DFT results

tetragonal zirconium indium antimonide (ZrInSb) (P4/nmm, #129) | r²SCAN+rVV10 | K_0: 60 GPa